Simulation summary

DFT-HSE06 run on pyrite lithium superoxide, (001) facet, 9.6 Å film (remark: doubtful: the cells may be in different spin or electronic states, so their differences needn't come from the stated change) finished: calculated band gap = 1.8 eV